r2SCAN+rVV10 predicts that the band of the antisymmetric N-C stretch of CH3 bonded to N (the highest in wavenumber of 3 such; one mode per cell) at the reacting site after the step Ti(NMe2)4 → Ti(NMe2)3* + NMe2* on bare (0001)-oriented Ru (in-plane cell area of 1.0 nm²) (remark: not checked against measurements; the product may have lower forms) has an IR intensity per cell with the field normal to the surface of 1.4 km/mol. r2SCAN predicts that a Zn atom (bonded to 4 O; 3.09 Å from the defect) at interstitial H (charge +1; as a hydroxyl; nearest metals Zn at 2.2 Å, Zn at 2.5 Å, In at 2.7 Å, In at 2.8 Å and Zn at 2.8 Å) in In-Zn-O in the amorphous phase (In:Zn at. ratio 1:3) (remark: such values missed their lab check; a learned potential made the glass) has a ⁶⁷Zn NQCC (C_Q) of -18.6 MHz and an asymmetry parameter η of the electric field gradient tensor of 0.89. rev-vdW-DF2//r2SCAN+rVV10 gives the reaction ZrBr2* + F* + SiBr4(g) → ZrBr3* + SiFBr3(g) at a top Zr atom (originally bonded to 6 F; already out on the surface, 6.4 Å from its lattice site) on fluorinated monoclinic ZrO₂(1̄11) surface at a F coverage of 18.0 nm⁻² (reconstructed surface, 1.33 nm² cell) (remark: not checked against measurements; the surface has many rebuilt forms, and lower ones may exist; the surface is metastable, as it has a lower form) a reaction energy ΔE for taking up the ligand of -0.22 eV. HSE06 ΔSCF gives an O atom (bonded to 1 Zn at 1.99 Å and 3 In at 2.10 to 2.27 Å; 0.2 Å from the defect's centre; 4.1 Å into the amorphous In3GaZn2O8 from the interface) at an O vacancy (charge +2; 4.0 Å into the amorphous In3GaZn2O8 from the interface) in a stack of a-HfO₂-coated a-In₃GaZn₂O₈ (remark: atoms' shifts narrowly missed their lab check; one small model of the interface; atoms move off their sites; the defect has rebonded away from its first site) an O 1s chemical shift from the average binding energy in the bulk-like region of the amorphous In₃GaZn₂O₈ in the absence of the defect of 0.79 eV. ωB97X-D3(BJ) predicts that the pre-reaction complex of the gas-phase protolysis PtCl₂(CO)₂ + (CH₃)₂NNH₂ → Pt(CH₃N(CH₃)NH)Cl(CO)₂ + HCl (in the singlet electronic state) has a hydrogen–chlorine distance for the bond that the reaction forms of 2.59 Å and a H-Cl Mayer bond order (bond formed by the reaction) of 0.05. HSE06 gives the point defect In_{Hf} in hafnium oxide (HfO₂) (#29) (charge 0, spin 1/2, about C1 symmetry, nucleus: O with 3 Hf at 2.05 to 2.15 Å, 4.92 Å from the atom with the most spin) (remark: a lower, rearranged state exists; the electron may be partly the host's own) a ¹⁷O Fermi contact term of -3.33 MHz, a ¹⁷O anisotropic HFCC A_aniso (A∥ = A_iso + 2A_aniso) of -4.10 MHz, a ¹⁷O NQCC of 1.27 MHz, a ηQ of 0.63, a net unpaired spin inside the atomic Voronoi polyhedron of 0.022 electrons and a site-projected net spin of s character (PAW sphere) of 0.001 electrons. r2SCAN+rVV10 on rev-vdW-DF2 geometries predicts that an ordered monolayer of the thiol C6H5F9S (R-SH → RS* + ½ H2, R = 1H,1H,2H,2H-perfluorohexyl) on Cu(100) (clean surface) (Γ = 2.25 molecules nm⁻², 1/cell) (remark: this kind of calculation missed its lab check; without the metal adatoms that real thiolates bind; such changes were mostly too negative) has a work function change upon coating of -0.67 eV. HISS gives the point defect P_{O} in rutile SnO₂ (net magnetization 0 μB (q = +7), 1 μB (q = +6), metastable geometry for q = +6) (remark: it has rearranged away from the named sites; one charge is never the lowest (negative U); an unsure charge correction; such values missed their lab check) a structural relaxation energy of the q = +7 state from the atomic positions of the q = +6 state of 1.14 eV, an electron–phonon coupling strength (Huang–Rhys factor) in charge state +7, from the geometry of charge state +6 of 39, an effective mode energy in charge state +7, one-dimensional +7/+6 configuration coordinate of 24 meV, an effective mode energy in charge state +6, one-dimensional +7/+6 configuration coordinate of 22 meV and a spectral width of the emission at T = 0 K (h⁺ capture, initial q = +6) of 0.50 eV. LC-ωPBE-D3(BJ)/SMD//B3LYP-D4 predicts that the neutral aqueous hydrolysis of Si(OH)₃-F at the Si–F bond (no further explicit waters, etchant at 1 mol/L, associative path) (remark: this method missed its lab check; in ωB97M-V/SMD it lies below a neighboring minimum, so is no barrier from that side) has a relative Gibbs energy of TS1 (Si-O formation, 25 °C, separated reactants taken as zero) of 39.4 kJ mol⁻¹. LDA on r2SCAN+rVV10 geometries gives a shorted capacitor of polar (Pca21) HfO2 (001) between Ti-ended TiN(111) electrodes (8 cation planes thick, rock-salt TiN strained to fit the film, abrupt single-domain model, polarization counted from cubic fluorite, with 1/2 O removed and 1/2 F added for each outermost cation at its top interface, at the bottom electrode) (remark: the same calculation in r2SCAN+rVV10 missed its lab check; includes any change in the interface's bonding) a ΔφBn on switching P from pointing toward the electrode to pointing away from it of -0.20 eV. RPBE on r2SCAN geometries gives the point defect Ni_{N} in tantalum nitride (TaN) (#189) (chemical potentials bounded by the elemental phases or spontaneous vacancy formation, competing compounds not considered) (remark: not checked against measurements; may not be converged with the cell's size) a Ni impurity formation energy in the Ta-rich limit, referenced to bulk Ni of 3.58 eV and a Ni impurity formation energy in the N-rich limit, referenced to bulk Ni of 5.54 eV. LAK on r2SCAN geometries predicts that a Zn atom (bonded to 3 O; to 4 O without the defect; 2.27 Å from the defect) at an O vacancy (charge +2; the missing O was bonded to 4 Zn; nearest metals Zn at 2.3 Å, Zn at 2.5 Å, Zn at 2.7 Å, Zn at 2.7 Å and Ga at 3.3 Å) in amorphous Ga-Zn oxide (Ga:Zn = 1:1) (remark: such values missed their lab check; a learned potential made the glass) has a ⁶⁷Zn NQCC (C_Q) of 51.7 MHz. RPBE gives the point defect Oᵢ in Ru-Al compound RuAl (#221) (remark: not checked against measurements; a lower pair with a displaced host atom isn't counted) a ΔEf relative to the most stable O site (Al-rich limit set by E_f = 0 for a native defect) of 0.05 eV. r2SCAN with HSE06 band edges predicts that the point defect Pt_{B} in zinc blende BP (#216) (remark: such peaks were too low in GaN) has a luminescence peak if a centre of charge +1 captures an electron radiatively of 0.96 eV. LAK on r2SCAN geometries predicts that an O atom (bonded to 3 In and 1 Zn at 2.05 to 2.23 Å) (the higher in coupling of 2 such) in In-Zn-O in the amorphous phase (In:Zn at. ratio 5:1) (defect-free quenched configuration #7) (remark: such values missed their lab check; a learned potential made the glass) has a ¹⁷O NMR quadrupolar coupling parameter C_Q of -1.63 MHz. r2SCAN-D4//ωB97X-D3(BJ) gives the protolytic ligand substitution of RuCl₄(g) with CH₃CH(CH₃)OH(g) that produces Ru(CH₃CH(CH₃)O)Cl₃(g) and releases HCl(g) (remark: the same calculation in ωB97M-V missed its lab check on transition metals' reaction enthalpies; a ground state's spin is unsure) a reaction enthalpy ΔHr (298 K) of 7.4 kJ mol⁻¹. HSE06 predicts that the (S_{O}–S_{O}) defect complex in β-Ga₂O₃ (charge +1, spin 1/2, on the O site with 3 Ga at a mean 1.91 Å and the O site with 3 Ga at a mean 1.91 Å, about Ci symmetry, nucleus: Ga with 5 O at 1.91 to 2.12 Å and 1 S at 2.31 Å, 2.31 Å from the atom with the most spin, mean of 2 alike) (remark: this charge is never the stable one; the isotropic part lacks core polarization) has an isotropic hyperfine parameter a(⁶⁹Ga) of -32.7 MHz and an axial hyperfine coupling constant b of ⁶⁹Ga (with A∥ = a + 2b) of 0.94 MHz. r2SCAN predicts that B on Si's site near the interface of Si4O5N2 on Si(001) (1.1 Å into the Si from interface 1) (remark: one site in one model; shallow levels aren't counted) has a stable defect charge at EF − EV = 0, with EV that of Si of 1 e and a stable charge q with the Fermi energy at the bottom of the Si conduction band of -1 e. r2SCAN on HSE06 geometries predicts that the point defect Cr_{Al} in alpha-Al₂O₃ (charge +1, spin 1, about C1 symmetry, nucleus: Al with 6 O at 1.83 to 2.02 Å, 2.83 Å from the atom with the most spin) (remark: the isotropic part lacks core polarization) has an isotropic component of the aluminum-27 hyperfine interaction of 3.64 MHz and an axial part b of the aluminum-27 hyperfine interaction (A∥ = A_iso + 2b) of 0.91 MHz. DD-PBE0 on HSE06 geometries gives the point defect Ru_{Si} in 4H-SiC (#186) (4H polytype, charge +1, spin 1/2, on the hexagonal site of Si, about C1 symmetry, nucleus: Ru with 4 C at 1.95 to 1.97 Å, part of the defect and with the most spin) (remark: sensitive to the k-mesh) a net unpaired spin inside the atomic Voronoi polyhedron of 0.673 electrons. HSE06 predicts that Mg on Si's site next to P on Si's site in beta-Si3N4 (P63/m) (charge +1, spin 1, about C1 symmetry, nucleus: N with 2 Si at 1.74 Å and 1 Mg at 1.98 Å, with the most spin) has a principal component of A(¹⁴N) with the smallest absolute value of -6.21 MHz, a nitrogen-14 hyperfine interaction tensor eigenvalue with the middle absolute value of -6.41 MHz, a principal ¹⁴N hyperfine coupling constant of largest magnitude of 47.7 MHz and a part of the ¹⁴N hyperfine constant a_iso due to core-electron spin polarization of -17.7 MHz. ωB97M-V//ωB97X-D3(BJ) predicts that the gas-phase dissociation CoCp(CO)(SMe2)⁺ → CoCp(SMe2)⁺ + CO (remark: not checked against measurements; the double hybrid and the other functionals disagree) has a dissociation energy at 0 K of 1.08 eV. rev-vdW-DF2 predicts that the CHOH adsorbate on Mo(321) precovered with acetylacetonate (acac) at an areal density of 1.8 nm⁻² (1.67 nm² cell, acac: acetylacetonate) (remark: this method missed its lab check on clean surfaces; the layer has a lower arrangement that the search missed; the clean surface's cell may differ in width) has a change in adsorption energy relative to the clean surface (positive = weaker binding) of 0.08 eV. RPBE on rescaled r2SCAN geometries predicts that a single N atom inserted into amorphous Ta₇₅Si₂₅ (in a single cell, highest saddle point of the easiest unbounded migration path, Ta neighbours at 1.93, 1.95, 2.03, 2.38 Å, ZPE-uncorrected) (remark: not checked against measurements; for H in metallic glasses such barriers are mostly above the measured ones; a learned potential made the glass) has a permeation activation energy EP per atom with respect to N₂ gas of 0.19 eV and an Ea,diff of 2.43 eV. HSE06 predicts that Ag on Zr's site in monoclinic ZrO2 (P21/c) (net spin 0 μB at charge -1 and 1 μB at charge -2) (remark: the host also self-traps holes; such energies were too low in their lab check) has a vertical optical emission energy, defect to valence band, charge -2 before capture of 0.91 eV and a vertical optical ionization energy, hole to the valence band, initial charge state -1 of 3.28 eV. r2SCAN ΔSCF on r2SCAN+rVV10 geometries predicts that a Mg atom (bonded to 7 C, and to Ge of the surface) of intact adsorbed MgCp2 on clean Ge(100)-p(2×2) with buckled dimers (surface coverage 0.78 nm⁻²) (remark: its lab check passed, but had no case like this; partly dissociated, with a bond stretched by over 18%; its calibration, in a metal, may not carry over) has a binding energy Eb of the magnesium 2p3/2 level with respect to the vacuum level of the surface without adsorbates (calibrated to one measured line) of 55.30 eV. r2SCAN+rVV10 gives a free-standing (0001) film of 6 cation layers cut from wurtzite (P63mc) AlN (2×2 cell, with 3 × (OH⁻ added on the positive face and H⁺ added on the negative face) per 33 Å² cell) (remark: not checked against measurements; the bare film is only metastable) a reaction energy relative to the bare film per pair of charges added to the surfaces, with uptake of H₂O (negative if favorable) of -5.610 eV. ωB97M-V/SMD//B3LYP-D4 predicts that Si–Si oxidation by HO₂⁻(aq) in silicon modeled as the SiF₃-SiH(SiH₃)₂ cluster (with 3 extra water molecules treated explicitly, 1 mol L⁻¹ etchant, oxidation via a multistep mechanism) (remark: this method missed its lab check; another path, with a much lower barrier, may be taken instead) has a gas-phase electronic energy component of the Gibbs free energy of activation at 25 °C of 31.7 kJ mol⁻¹, a solvation contribution to the Gibbs free energy of activation (implicit solvent, 25 °C) of 16.7 kJ mol⁻¹, a zero-point vibrational energy (ZPVE) contribution to the Gibbs energy of activation at 25 °C of -5.2 kJ mol⁻¹, a thermal enthalpy contribution to the Gibbs free energy of activation at 25 °C of -0.6 kJ mol⁻¹ and an entropy correction (-TΔS) to the Gibbs activation energy at 25 °C of 1.2 kJ mol⁻¹. LAK on r2SCAN geometries gives a Ga atom (bonded to 4 O; 3.59 Å from the defect) at an O vacancy holding one H (charge +1; as H on metal; the missing O was bonded to 2 In, 1 Ga and 1 Zn; nearest metals Ga at 2.1 Å, In at 2.2 Å, Zn at 2.3 Å, In at 2.9 Å and Ga at 3.5 Å) in a-In–Ga–Zn–O with cation ratio In:Ga:Zn = 2:3:1 (remark: such values missed their lab check; a learned potential made the glass) a ⁷¹Ga quadrupole coupling C_Q (eQV_zz/h) of -15.4 MHz. HSE06 on r2SCAN+rVV10 geometries gives (Zn, Ti)-codoped w-AlN with Zn on 16.7% and Ti on 16.7% of cation sites ((0001) epitaxial film, biaxial strain of +3%, alloy modelled by one Al₃₂Zn₈Ti₈N₄₈ SQS, spatially uniform P reversal passing through hexagonal BN-like layers) a calculated Eg (at the transition state) of 1.25 eV. r2SCAN molecular dynamics gives the recoil ejection of O from the surface of bare anatase TiO2(001) (outward normal impulse on the oxygen atom, bound to the surface via 2 titanium neighbors and recessed 0.01 Å from the highest atom, recoil energy 10.17 eV, one trajectory in a 1.28 nm² cell at 0 K) a normal component of the O kinetic energy after 59.25 fs of 0.86 eV and a normal component of the O kinetic energy after 73.99 fs of 0.69 eV. r2SCAN predicts that cleavage through a sheet of Pd on Co sites in the (111) plane of CoSi2 (Fm-3m) (fluorite-type structure, 2.05 Pd per nm² or 1 per 4 primitive cells of the plane, neutral cell, cut between atomic planes 1.53 Å apart, with Si outermost on both sides) (remark: not checked against measurements) has a change in the work of rigid separation from the pure host value, per palladium atom of -0.63 eV, a maximum traction under rigid separation of 28.8 GPa and a relative change in cohesive strength (peak traction) vs. the pure crystal of -6.2 %.